Calculations on Zr substituting for Ca in CaMg2 (P63/mmc) (1 in 12) with DFT-PBE yield a density of states within about 0.4 eV of the Fermi energy of 0.716 states/eV per atom. With DFT (LDA), we obtain for ZrTiSn<sub>3</sub>Se<sub>10</sub> (Cm, monoclinic) a density of states within about 0.4 eV of the Fermi energy of 0.283 states/eV per atom.